Simulation summary

At the HSE06-D3(BJ)//r2SCAN+rVV10 level, the reaction BuCCH → C6H10(HO)* (in which the surface's Si-O bond parts, with what it took from the surface in brackets; BuCCH = 1-hexyne) on a-SiO2 (4.1 OH/nm²) (1.45 nm² cell) (remark: r2SCAN+rVV10 missed its lab check on barriers; one patch of a glass that a learned potential made; the slab has a lower form) shows a ΔE‡ (from the adsorbed state) of 2.54 eV and an ETS − E(separated reactants) of 1.52 eV. According to r2SCAN+rVV10, the reaction SiMe2(nOct)(NMe2) → SiMe2(nOct)* + NMe2* (SiMe2(nOct)(NMe2) = (dimethylamino)dimethyl(octyl)silane) on bare Mo(110) (1.54 nm² cell) (remark: this method missed its lab check on barriers; crowded by its periodic images) has a ΔE‡ (from the adsorbed state) of 0.57 eV and an ETS − E(separated reactants) of -1.57 eV. According to rev-vdW-DF2 on r2SCAN+rVV10 geometries, the reaction Si-O + CH3OH → Si-OCH3 + H-O of one molecule with one Si-O bond in organosilica glass (SiCOH) with Si:CH3 = 3:2 (model composition Si27C18O45H54) (at the bond with the lowest transition state found) (remark: barely checked against measurements; the glass is a bond-switching model; probably about 0.2 eV too low, to judge by coupled cluster on molecules) has a reaction barrier measured from the molecule's most stable state beside the bond of 1.18 eV. According to rev-vdW-DF2//r2SCAN+rVV10, the reaction C3H9Si* + H2O → C3H10OSi + H* at a full inhibitor layer of (dimethylamino)trimethylsilane (bound by SiMe3(NMe2) + H* → SiC3H9* + C2H7N; 2.5 per nm²) on a-HfO2 (6.7 OH/nm²) (1.19 nm² cell) (remark: r2SCAN+rVV10 missed its lab check on layers' densities and losses; a higher saddle may lie on the way; one patch of a glass that a learned potential made) has a ΔE‡ (from the adsorbed state) of 1.71 eV and an ETS − E(separated reactants) of 0.86 eV. According to rev-vdW-DF2//r2SCAN+rVV10, the reaction O-H* + HfCl4 → O-HfCl3* + HCl (first ligand exchange) on Si0.5Ge0.5(100), with OH on each dimer's Si and H on its Ge, on alternate sides of the row (1.22 nm² cell) (remark: r2SCAN+rVV10 missed its lab check on barriers; one random arrangement of the alloy) has a transition-state energy relative to the adsorbed state of 0.67 eV, a saddle-point energy relative to the separated reactants of -0.36 eV, an energy barrier of the reverse surface reaction, from adsorbed products of 0.41 eV and an overall kinetic barrier for reaction and desorption (largest cumulative climb between any state and a later one) of 0.67 eV. At the HSE06-D3(BJ)//r2SCAN+rVV10 level, the reaction SiH3Cl(g) → SiH2Cl* + H* (dissociative adsorption) at two bonded surface atoms (bare Ge and bare Ge) on otherwise H-saturated Ge(110) (1.36 nm² cell) (remark: r2SCAN+rVV10 missed its lab check on barriers) shows a transition-state energy relative to the adsorbed state of 0.64 eV, a saddle-point energy relative to the separated reactants of 0.14 eV, an activation energy of the reverse reaction of 1.98 eV and an overall barrier height, largest energy difference between any state and a later, higher one of 0.64 eV. At the r2SCAN+rVV10 level, the reaction H2 → H* + H* (dissociative adsorption) on bare TiN(100) (1.16 nm² cell) (remark: this method missed its lab check on barriers) shows a transition-state energy relative to the adsorbed state of 0.86 eV, a saddle-point energy relative to the separated reactants of 0.69 eV, an activation energy of the reverse reaction of 0.09 eV and an overall barrier height, largest energy difference between any state and a later, higher one of 0.86 eV. According to optB88-vdW//r2SCAN+rVV10, the reaction O-H* + Mo(NtBu)2(NMe2)2 → O-Mo(NtBu)2(NMe2)* + HNMe2 (Mo(NtBu)2(NMe2)2 = bis(tert-butylimido)bis(dimethylamido)molybdenum) at a full inhibitor layer of bis(dimethylamino)dimethylsilane (bound by SiMe2(NMe2)2 + H* → SiC4H12N* + C2H7N; 1.8 per nm²) on amorphous Al2O3 with 7.2 OH per nm² (1.11 nm² cell) (remark: not checked against measurements; an unconfirmed saddle; crowded by its periodic images; one patch of a glass that a learned potential made; the slab has a lower form) has a ΔE‡ (from the adsorbed state) of 1.25 eV. At the r2SCAN+rVV10 level, the reaction Si-O + NH3 → Si-NH2 + H-O of one molecule with one Si-O bond in OSG network (SiCOH) of composition Si22C22O33H66 with as many CH3 groups as silicon atoms (at one 1.63 Å bond picked for a low transition state, with the attacked Si bonded to 3 O and 1 C, and the leaving O to 2 Si at an angle of 140° to the bond) (remark: barely checked against measurements; the glass is a bond-switching model; other bonds change too; probably about 0.2 eV too low, to judge by coupled cluster on molecules) shows a reaction barrier measured from the molecule's most stable state beside the bond of 0.92 eV. At the RPBE//r2SCAN+rVV10 level, the reaction SiH4(g) → SiH3* + H* (dissociative adsorption) at the two atoms of the upper terrace's last dimer (bare Si and bare Si) on clean vicinal Si(001)-2×1 with rebonded SB steps (4.73 nm² cell) (remark: r2SCAN+rVV10 missed its lab check on barriers; the steps were kept buckled, though a level form with spins is lower in some methods) shows a transition-state energy relative to the adsorbed state of 0.25 eV, a saddle-point energy relative to the separated reactants of 0.29 eV, an activation energy of the reverse reaction of 1.94 eV and an overall barrier height, largest energy difference between any state and a later, higher one of 0.29 eV. At the ωB97M-V//r2SCAN+rVV10 level, the reaction O-GaMe2* + N2O → O-GaMe(OMe)* + N2 (oxidant's insertion; following O-H* + GaMe3 → O-GaMe2* + CH4; the grafted Ga is bonded to one O and one OH of the surface) on (010)-oriented β-Ga2O3 with a hydroxylated surface, 5.8 terminal and 5.8 bridge-bonded OH per nm² (1.37 nm² cell) (remark: not checked against measurements) shows a transition-state energy relative to the adsorbed state of 2.42 eV, a saddle-point energy relative to the separated reactants of 2.01 eV, an energy barrier of the reverse surface reaction, from adsorbed products of 5.57 eV and an overall kinetic barrier for reaction and desorption (largest cumulative climb between any state and a later one) of 2.42 eV. According to r2SCAN+rVV10, the reaction S-H* + MoO2Cl2 → S-MoO2Cl* + HCl (first ligand exchange) on zinc-blende ZnS(110), with one H2S for each top Zn, a third of them split into SH and H (1.22 nm² cell) (remark: this method missed its lab check on barriers; the reference surface relaxed to a lower form) has a transition-state energy relative to the adsorbed state of 0.78 eV, a saddle-point energy relative to the separated reactants of -0.05 eV, an energy barrier of the reverse surface reaction, from adsorbed products of 0.55 eV and an overall kinetic barrier for reaction and desorption (largest cumulative climb between any state and a later one) of 0.78 eV. According to r2SCAN+rVV10, the etch step *W + *O → WO(g) (the W is an adatom, and takes O from the terrace) on (110) surface of tungsten carrying 0.9 O per nm² on the terrace (1.13 nm² cell) (remark: not checked against measurements; a higher saddle may lie on the way) has an energy barrier of 1.37 eV and a transition-state energy relative to the adsorbed products of 0.56 eV. At the optB88-vdW//r2SCAN+rVV10 level, the reaction O-H* + HfCl4 → O-HfCl3* + HCl on a-Ta2O5 (4.7 OH/nm²) (1.27 nm² cell) (remark: r2SCAN+rVV10 missed its lab check on barriers; a lower path may exist; one patch of a glass that a learned potential made; the slab has a lower form) shows a ΔE‡ (from the adsorbed state) of 0.76 eV and an ETS − E(separated reactants) of -1.33 eV. According to HSE06-D3(BJ)//r2SCAN+rVV10, the ligand transfer F* + AlCl(CH3)2 → CH3* + AlFCl(CH3), which hands CH3 to a top Al atom (originally bonded to 5 F) on non-crystalline AlF3 (1.39 nm² cell) (remark: r2SCAN+rVV10 missed its lab check on barriers; a higher saddle may lie on the way; one site of one small amorphous model; the barrier may be largely the molecule's release from another site) has a ΔE‡ relative to the adsorbed state of 1.47 eV, a transition-state energy vs. reactants at infinite separation of -0.66 eV, a transition-state energy relative to the adsorbed products of 1.16 eV and an overall barrier height with desorption, max(Ej − Ei) for state j after state i of 2.05 eV. At the r2SCAN+rVV10 level, the etch step F2(g) → F (on a further H) + F (on a further N), with the surface's N-H parted, which frees HF (the first reaction of F2 near the Si-N back bond of (*N)3SiF) on amorphous Si3N4 with 4.3 F and 4.3 NH per nm² (at a site with one N that starts bonded to Si at 1.74, Si at 1.77 and Si at 1.79 Å, 1.16 nm² cell) (remark: this method missed its lab check on barriers; another bond may react more easily; its edge-sharing tetrahedra may be unusually reactive; no saddle was found; one patch of a glass that a learned potential made; one site of one small amorphous model; the barrier from the intact adsorbed state is unknown; the surface is metastable, as it has a lower form) shows a barrier height above the first point on the reaction path of 0.00 eV. At the RPBE//r2SCAN+rVV10 level, the reaction SiHCl(g) + H* → SiH2Cl* (insertion in a surface bond) at a surface Si atom at a step's edge on H-covered (000-1) surface of the 4H polytype of SiC, with bilayer steps (2.62 nm² cell) (remark: not checked against measurements) shows a transition-state energy relative to the adsorbed state of 0.52 eV, a saddle-point energy relative to the separated reactants of 0.23 eV and an activation energy of the reverse reaction of 1.61 eV. According to rev-vdW-DF2//r2SCAN+rVV10, the reaction N-AlEt2* + NH3 + NH3 → N-AlEt(NH2)* + C2H6 + NH3 (co-reactant's ligand exchange; following N-H* + AlEt3 → N-AlEt2* + C2H6; the grafted Al is bonded to one N and one NH2 of the surface) on AlN(10-10) with Al-NH2 and N-H surface groups, one on each top Al and N atom (0.93 nm² cell) (remark: r2SCAN+rVV10 missed its lab check on barriers; a higher saddle may lie on the way; a lower path may exist) has a transition-state energy relative to the adsorbed state of 1.69 eV, a saddle-point energy relative to the separated reactants of 0.90 eV and an energy barrier of the reverse surface reaction, from adsorbed products of 2.37 eV. According to HSE06-D3(BJ)//r2SCAN+rVV10, the reaction SiCl2(g) + Cl* → SiCl3* (insertion in a surface bond) at a surface Si atom on Cl-covered Si0.75Ge0.25(001)-2×1, strained to the lattice of Si (−1.0%) (2.36 nm² cell) (remark: not checked against measurements; one random arrangement of the alloy) has a transition-state energy relative to the adsorbed state of 0.29 eV, a saddle-point energy relative to the separated reactants of -0.07 eV, an activation energy of the reverse reaction of 1.70 eV and an overall barrier height, largest energy difference between any state and a later, higher one of 0.29 eV.